DFT results

low-cristobalite SiO2(101) (single-silanol coverage: 4.9 nm⁻²), band of the Si-H stretch of SiH2 bonded to N and O (2 modes per cell) at the reacting site after the step O-SiMe3* + SiH2(NEt2)2 → O-SiH2(NEt2)* + SiMe3(NEt2) (earlier: SiMe3(NMe2) binds at O-H and loses NMe2 as HNMe2), cell area 1.6 nm²
functional: PBEsol
remark: not checked against measurements; the product may have lower forms
IIR per cell (E ⊥ surface): 28 km/mol